DFT results

1. K2TiSnO4 (Pmmn), 119Sn Mössbauer spectrum: DFT-r2SCAN isomer shift against CaSnO3 or SnO2 (Sn) 2.69 mm/s, quadrupole splitting (Sn) 2.32 mm/s, field gradient Vzz (Sn) -27.2 ×10²¹ V/m², field gradient's asymmetry (Sn) 0.41
2. CoSnS (P2_1/c, No. 14), 119Sn Mössbauer resonance: DFT-r2SCAN isomer shift against CaSnO3 or SnO2 (Sn) 2.23 mm/s, quadrupole splitting (Sn) -1.72 mm/s, field gradient Vzz (Sn) 19.5 ×10²¹ V/m², field gradient's asymmetry (Sn) 0.64
3. Ca5Ga5Sn (P-6m2), 119Sn Mössbauer spectrum: DFT-r2SCAN isomer shift against CaSnO3 or SnO2 (Sn) 1.90 mm/s
4. Ba2NpSnS6 (P2_1/c, No. 14), 119Sn Mössbauer resonance: r2SCAN+rVV10 isomer shift against CaSnO3 or SnO2 (Sn) 1.10 mm/s, quadrupole splitting (Sn) -0.10 mm/s, field gradient Vzz (Sn) 1.05 ×10²¹ V/m², field gradient's asymmetry (Sn) 0.96
5. Li2CdSnSe4 (Pna2_1, No. 33), 119Sn Mössbauer resonance: r2SCAN+rVV10 isomer shift against CaSnO3 or SnO2 (Sn) 1.51 mm/s, quadrupole splitting (Sn) -0.09 mm/s, field gradient Vzz (Sn) 0.96 ×10²¹ V/m², field gradient's asymmetry (Sn) 0.86
6. Hf2Cu2Sn (Cmmm, No. 65), 119Sn Mössbauer resonance: DFT-r2SCAN isomer shift against CaSnO3 or SnO2 (Sn) 1.59 mm/s, quadrupole splitting (Sn) -1.28 mm/s, field gradient Vzz (Sn) 15.4 ×10²¹ V/m², field gradient's asymmetry (Sn) 0.11
7. Ca2SnO4 (Imma, No. 74), 119Sn Mössbauer resonance: DFT-r2SCAN isomer shift against CaSnO3 or SnO2 (Sn) 0.24 mm/s, quadrupole splitting (Sn) 1.12 mm/s, field gradient Vzz (Sn) -12.7 ×10²¹ V/m², field gradient's asymmetry (Sn) 0.62
8. CsKSnTe2Se (P-1, No. 2), 119Sn Mössbauer resonance: r2SCAN+rVV10 isomer shift against CaSnO3 or SnO2 (Sn) 1.70 mm/s, quadrupole splitting (Sn) -1.09 mm/s, field gradient Vzz (Sn) 11.9 ×10²¹ V/m², field gradient's asymmetry (Sn) 0.81
9. Cu2NiSnS4 (C2), 119Sn Mössbauer spectrum: DFT-r2SCAN isomer shift against CaSnO3 or SnO2 (Sn) 1.73 mm/s, quadrupole splitting (Sn) -0.17 mm/s, field gradient Vzz (Sn) 2.03 ×10²¹ V/m², field gradient's asymmetry (Sn) 0.46
10. Cs4CaSn3Se9 (R3, No. 146), 119Sn Mössbauer resonance: r2SCAN+rVV10 isomer shift against CaSnO3 or SnO2 (Sn) 1.55 mm/s, quadrupole splitting (Sn) -0.92 mm/s, field gradient Vzz (Sn) 9.86 ×10²¹ V/m², field gradient's asymmetry (Sn) 0.90
11. CaLa3Sn2 (Ibam, No. 72), 119Sn Mössbauer resonance: DFT-r2SCAN isomer shift against CaSnO3 or SnO2 (Sn) 1.84 mm/s, quadrupole splitting (Sn) -0.31 mm/s, field gradient Vzz (Sn) 3.70 ×10²¹ V/m², field gradient's asymmetry (Sn) 0.15
12. Ba2Pt6SnAs (C2/m, No. 12), 119Sn Mössbauer resonance: DFT-r2SCAN isomer shift against CaSnO3 or SnO2 (Sn) 1.44 mm/s, quadrupole splitting (Sn) 1.19 mm/s, field gradient Vzz (Sn) -14.3 ×10²¹ V/m², field gradient's asymmetry (Sn) 0.22
13. CaSnTeO6 (P-31c, No. 163), 119Sn Mössbauer resonance: DFT-r2SCAN isomer shift against CaSnO3 or SnO2 (Sn) 0.14 mm/s, quadrupole splitting (Sn) -0.56 mm/s, field gradient Vzz (Sn) 6.70 ×10²¹ V/m², field gradient's asymmetry (Sn) 0.00
14. Ca2Rh2Sn (Immm), 119Sn Mössbauer spectrum: DFT-r2SCAN isomer shift against CaSnO3 or SnO2 (Sn) 1.80 mm/s, quadrupole splitting (Sn) -1.81 mm/s, field gradient Vzz (Sn) 21.2 ×10²¹ V/m², field gradient's asymmetry (Sn) 0.42
15. YNiRhSn (F-43m), 119Sn Mössbauer spectrum: DFT-r2SCAN isomer shift against CaSnO3 or SnO2 (Sn) 1.43 mm/s, quadrupole splitting (Sn) 0.00 mm/s, field gradient Vzz (Sn) 0.02 ×10²¹ V/m², field gradient's asymmetry (Sn) 0.00
16. CdCrSnS4 (Imma, No. 74), 119Sn Mössbauer resonance: DFT-r2SCAN isomer shift against CaSnO3 or SnO2 (Sn) 2.47 mm/s, quadrupole splitting (Sn) 0.29 mm/s, field gradient Vzz (Sn) -3.30 ×10²¹ V/m², field gradient's asymmetry (Sn) 0.53